Simulation summary

PET-OMat-S (machine-learned potential) predicts that Co₂AlGa₂ [P3̄m1] (remark: without LO-TO splitting) has a maximum zone-center phonon frequency (no LO-TO splitting) of 365 cm-1.
DFT (r2SCAN) gives CuTiSn [P63mc] a resistivity ρ at 300 K of 45.3 μΩ·cm.
DFT (r2SCAN) predicts that HfNb₂TaC₄ [Pmm2] has a calculated band gap Eg of 0.00 eV.
AK13 predicts that MgAlInSe₄ [Imma] has an electron band mass of 0.45 m0.
DFT (PBEsol) gives Nb₂In [I4/mmm] a minimum optical phonon frequency ω_min at the Γ point (imaginary modes negative) of 157.7 cm-1, a phonon-limited in-plane resistivity ρab at 300 K of 25.16 μΩ·cm, a phonon-limited resistivity along the c axis at 300 K of 97.04 μΩ·cm, an EPC constant λ of 0.464 and an electronic MFP λe (T = 300 K) of 3.940 nm.
TPSS gives Ti₂Nb₃ [R3̄m] a calculated band gap Eg of 0.00 eV.
EAM (force field) gives Ta7Mo [P4/mmm] a V/N of 17.6 A^3/atom.
DFT-LDA predicts that Cr₂MoVN₄ [P3m1] (biaxial ε∥ = +0.8%, (0001) plane) has a DOS within ~0.2 eV of EF of 0.566 states/eV per atom.
hybrid DFT (HSE06) gives MgCrCl₆ [R3̄] a shear modulus (VRH average) of 19.65 GPa, an E_Hill of 47.84 GPa, a C11 of 47.39 GPa, a C12 of 10.40 GPa, a C13 of 19.32 GPa and a C33 of 68.45 GPa.
MEAM (force field) gives PtNi [R3̄m] (biaxial ε∥ = +1%, (112̄0) plane) a strain-induced change in total energy of 2.738 meV per atom and a mean biaxial stress (tension positive) of 3.301 GPa.
hybrid DFT (HSE06) gives HfMnCoRh [F4̄3m] a DOS within ~0.2 eV of EF of 0.280 states/eV per atom, a degree of spin polarisation around EF of 51.46 %, a shear modulus (VRH average) of 65.00 GPa, an E_Hill of 171.0 GPa, a C11 of 205.1 GPa and a C12 of 129.4 GPa.
PET-OMAD-S (machine-learned potential) gives Al2AsSb [P3m1] (remark: without LO-TO splitting) a maximum zone-center phonon frequency (no LO-TO splitting) of 344 cm-1.
DD-RSH-CAM predicts that scheelite calcium tungstate (uniaxial [001] strain of +3%) has a calculated band gap Eg of 7.55 eV.
DFT (PBEsol) gives NiAs-type titanium monoselenide (biaxial ε∥ = -2%, (112̄0) plane) (remark: without LO-TO splitting) a maximum zone-center phonon frequency (no LO-TO splitting) of 292 cm-1.
hybrid DFT (HSE06) predicts that KYSSe [R3m] has a calculated band gap Eg of 2.96 eV.
DFT (PBEsol) predicts that KBiO₂ [C2/c] (biaxial ε∥ = +2%, (010) plane) has a minimum optical phonon frequency ω_min at the Γ point (imaginary modes negative) of 66.57 cm-1, an average high-frequency dielectric constant of 4.376 and a n_avg (long-wavelength limit, mean over directions) of 2.092.